DFT results

hcp copper, +2% biaxial strain in (0001), no Poisson relaxation by GFN1-xTB (tight binding) => lowest ω_opt(Γ) (< 0 if imaginary) 62.42 cm-1
R8 Si (R-3) by EDIP (force field) (remark: doubtful: it relaxed to a cell whose proportions differ from the given one's by over 8%) => transverse elastic wave velocity in the polycrystal 2.216 km/s, elastic Debye temperature θD 283.9 K [experiment: Si (Fd-3m): transverse speed of sound = 5.33 km/s, Debye temperature = 645 K (single crystal, 280 K)]